DFT results

According to r²SCAN, Pd$_4$Zn$_3$Al (P4/mmm) has a crystallographic density D$_x$ of 9.62 g/cm^3, a decomposition energy (negative if stable) of 8 meV per atom, a cohesion energy of 3.71 eV atom⁻¹ and a DOS at the Fermi level of 0.27 per eV per atom.
At the r2SCAN+rVV10 level, Hg$_3$CdTe$_2$S$_2$ (C2) shows a magnetic moment per atom of 0.00 μB/atom.
According to G0W0 from r2SCAN, before the exciton, Cs$_2$PbTe$_2$ (Ibam) has a one-shot GW bandgap before subtracting the exciton binding energy of 2.74 eV.
At the RPBE level, the (0001) surface of Pr2Ni2I (P63/mmc) shows a DFT (RPBE) adsorption energy for O* of -2.04 eV, a DFT (RPBE) adsorption energy for C* of 2.55 eV and a RPBE adsorption energy difference E$_{ads}$(C) − E$_{ads}$(O) of 4.59 eV.
According to r²SCAN, MgCrN$_2$ (P6$_3$/mmc) has a maximum local magnetic moment of 0.94 μ_B, a magnetization of 0.00 T and an E(lowest non-FM order) − E(FM) of -33 meV per magnetic atom.
According to r²SCAN, Zr$_4$GeTa$_2$O$_{14}$ (C2/c) has a bulk modulus of 158 GPa.
At the r²SCAN level, a (10$\bar{1}$1)-oriented surface of Ir$_2$Sn$_2$Sb (P6$_3$/mmc) shows a surface energy per unit area of 1.18 J m⁻².
At the a hydrogen-like model (on r2SCAN+rVV10's band mass) level, substitutional O on the N site in ZnSnN$_2$ (P31m) (remark: a hydrogen-like estimate) shows a dopant donor ionisation energy from the conduction-band edge of 0.01 eV and a deepest defect level measured from the nearest band edge of 0.01 eV.
According to r2SCAN+U, Ba$_4$Fe$_3$Cr(SO$_4$)$_8$ (P1) has a crystallographic density D$_x$ of 3.71 g/cm^3 and a decomposition energy (negative if stable) of 62 meV per atom.
According to r²SCAN, ScAu$_2$Al (Cmcm) has an E$_{form}$ of -0.72 eV atom⁻¹.
At the r²SCAN level, Sc$_2$Ti$_3$CN$_4$ (I4/mmm) shows a shear modulus of elasticity of 194 GPa and an elastic modulus of 462 GPa.
At the r2SCAN+rVV10 level, CdBe$_3$Te$_4$ (Pmn2$_1$) shows a mean atomic volume of 25.0 Å³ per atom.
At the r2SCAN+rVV10 level, InBF$_4$ (Pnma) shows a shear modulus of elasticity of 5 GPa and an elastic modulus of 15 GPa.
According to r²SCAN, CoRh2 (P-6m2) has a mean atomic volume of 13.0 Å³ per atom.
At the r²SCAN level, Ba$_4$Ag$_3$Si$_{20}$ (P$\bar{4}$3n) shows a crystallographic density D$_x$ of 4.19 g/cm^3, a decomposition energy (negative if stable) of 83 meV per atom, a cohesion energy of 4.23 eV atom⁻¹ and a DOS at the Fermi level of 0.35 per eV per atom.
According to r2SCAN+rVV10, VO$_2$F (P2$_1$/c) has a calculated energy gap of 1.94 eV.